At the r2SCAN+rVV10 level, PrKS2 (R-3m) (at T = 600 K) shows a median group velocity vg of the heat carriers in the most thermally resistive direction of 1.7 km s⁻¹ and a τ_median of heat carriers along the axis of smallest κ of 12 ps.

According to r2SCAN+U+rVV10, FeOCl (Pmmn) (at T = 600 K) has a median vg of heat-carrying phonons along the κ_max direction of 3.0 km s⁻¹ and a median relaxation time τ of the heat carriers in the direction of maximum thermal conductivity of 6.0 ps.